DFT results

At the r²SCAN level, a Zn atom (bonded to 4 O; 2.74 Å from the defect) at interstitial H (charge +1; as a hydroxyl; nearest metals In at 2.4 Å, Zn at 2.4 Å, In at 2.7 Å, Zn at 2.7 Å and In at 2.7 Å) in amorphous In-Zn mixed oxide with a molar In-to-Zn ratio of 1:1 (remark: not checked against measurements; a learned potential made the glass; without the cell's charged background, about 0.2 eV higher per unit of positive charge; with the core hole its sign may differ) shows a Zn 1s binding energy shift in the initial-state approximation, relative to the Zn mean in the pristine film of 0.13 eV and an initial-state ΔBE(Zn 1s) vs. the same atom without the defect of 0.07 eV.
According to r²SCAN, a Zn atom (bonded to 4 O; 2.75 Å from the defect) at interstitial H (charge +1; as a hydroxyl; nearest metals Zn at 2.4 Å, Ga at 2.6 Å, Zn at 2.6 Å, Zn at 2.7 Å and In at 2.8 Å) in amorphous In-Ga-Zn-O (In:Ga:Zn = 5:1:6) (remark: not checked against measurements; a learned potential made the glass; without the cell's charged background, about 0.2 eV higher per unit of positive charge; with the core hole its sign may differ) has a Zn 1s binding energy shift in the initial-state approximation, relative to the Zn mean in the pristine film of 0.16 eV and an initial-state ΔBE(Zn 1s) vs. the same atom without the defect of 0.10 eV.